First-principles data

InAlS2 [C2], (100) surface, 10.0 Å film | GGA-PBEsol | surface energy: 0.13 J/m2
Ni$_2$H [No. 164] | MVS | density of states within about 0.2 eV of the Fermi level: 1.359 states/eV per atom | mean Fermi velocity: 1.924 10⁵ m/s | spin polarisation near the Fermi level: -79.99 % | largest spin moment on one atom: 0.516 μB
In2BP3 [I-4m2], (100) surface, 5.6 Å film | PBEsol+D3 (remark: doubtful) | work function: 4.88 eV
Ca$_2$RuH$_6$ [No. 225], (111) facet, 12.3 Å slab | r2SCAN+D3(BJ)-ATM | surface energy: 0.72 J/m2
NaO [Immm], (010) surface, 14.5 Å film | r2SCAN meta-GGA | ionization energy: 4.03 eV
Zr$_5$RuSb$_3$ [No. 193] | r2SCAN meta-GGA | lattice constant a: 8.694 Å | lattice constant c: 5.864 Å
BaSrSiO4 [P21/m], neutral Ba vacancy, 28-atom cell | r2SCAN meta-GGA | mean outward shift of the defect site's first shell of neighbours: 0.126 Å | largest shift of a host atom: 0.294 Å
In3AlN4 [Pm], neutral Al vacancy (site 1 of 2), 32-atom cell | HSE06 hybrid DFT | calculated widest gap near the Fermi level: 1.029 eV | calculated gap between filled and empty levels: 1.029 eV | net spin moment of the cell: 3 μB | largest spin moment on one atom: 0.746 μB